Calculations on the reaction O-H* + Ru(EtCp)2 → O-Ru(EtCp)* + EtCpH (Ru(EtCp)2 = bis(ethylcyclopentadienyl)ruthenium) at a full inhibitor layer of butyl(dimethylamino)dimethylsilane (bound by SiMe2(nBu)(NMe2) + H* → SiC6H15* + C2H7N; 2.1 per nm²), less one molecule per cell, on a-SiO$_2$ slab with 4.1 surface OH per nm² (1.45 nm² supercell, gas pressure 10 Pa) with transition-state theory on rev-vdW-DF2//r2SCAN+rVV10 (remark: not checked against measurements; an unconfirmed saddle; one patch of a glass that a learned potential made; the slab has a lower form; with estimated vibrations) yield an Arrhenius activation energy of the reaction from the adsorbed state at 250 °C of 1.95 eV, a log10 of the rate constant from the adsorbed state in s⁻¹ at 250 °C of -6.8, a log10 k$_r$ (reverse reaction, k$_r$ in s⁻¹) at 250 °C of 8.5 and a log10 of the probability of reaction per gas-surface collision at 250 °C of -19.9.